Computed values

Compound & Case & Functional & Remark & Result \\
\hline
vacuum-separated ZrO2 (101) slab containing 6 cation planes and constructed from the tetragonal structure (space group P42/nmc) & indexed on a 3.6 × 3.6 × 5.2 Å cell, with 2 H2O taken up on each face, doped with 1 Al for Zr and 1 interstitial H per 45 Å² cell, dopants in the middle layers & one-shot HSE06 on r2SCAN+rVV10 orbitals and geometries & not checked against measurements; the doped film is only metastable; sensitive to the arrangement of H; the k-mesh can miss a band edge & ionisation energy on the higher-vacuum-level side 7.56 eV; ionization energy of the surface with the lower vacuum level 7.44 eV; electron affinity Eea of the termination with the higher vacuum energy 1.89 eV; χ (surface with lower E_vac) 1.78 eV; theoretical band gap (counting any surface states) 5.7 eV \\
isolated slab with 6 metal-atom layers built from bulk P21/c ZrO2 in the (-111) orientation & 2×1, bare, 1 Si for Zr per cell (89 Å²), dopants in the topmost cation layer & one-shot HSE06 on r2SCAN+rVV10 orbitals and geometries & not checked against measurements; the k-mesh can miss a band edge & ionization potential (IP) at the face nearest the dopants 7.99 eV; energy from the valence band maximum to the vacuum level at the far face 7.59 eV; electron affinity χ on the dopant side 2.90 eV; far-side electron affinity 2.50 eV; theoretical band gap (counting any surface states) 5.1 eV \\
unsupported (011) nanosheet comprising 8 cationic layers of orthorhombic Pbcn-Hf0.5Zr0.5O2 & indexed using lattice parameters 4.9, 5.7 and 5.2 Å, alternating planes of hafnium and zirconium, uptake of 2 H2O per 38 Å² cell on each face & one-shot HSE06 on r2SCAN+rVV10 orbitals and geometries & this method missed its lab check; it may have no barrier to the lower form; sensitive to the arrangement of H; only metastable; the k-mesh can miss a band edge & IP (bulk VBM, higher-vacuum-level side) 8.10 eV; bulk-referenced ionization potential on the side with the lower vacuum level 7.98 eV \\
vacuum-separated HfO2 (100) slab containing 6 cation planes and constructed from the non-centrosymmetric orthorhombic structure (space group Pca2_1) & P ∥ c, bare 1×2 slab cell, 1 Al-for-Hf and 1 F-for-O substitutions per 51 Å², dopants in the cation layer just below the surface & r2SCAN+rVV10 & not checked against measurements; includes a lasting rearrangement of the host; the k-mesh can miss a band edge & ionization potential (IP) at the face nearest the dopants 8.08 eV; energy from the valence band maximum to the vacuum level at the far face 7.67 eV; electron affinity χ on the dopant side 3.78 eV; far-side electron affinity 3.37 eV; theoretical band gap (counting any surface states) 4.3 eV \\